| formula | symmetry | method | lowest optical phonon at the zone centre (negative if imaginary) [cm⁻¹] |
|---|---|---|---|
| NiAgRh5 | R3m | PET-OMat-S (machine-learned potential) | 53.62 |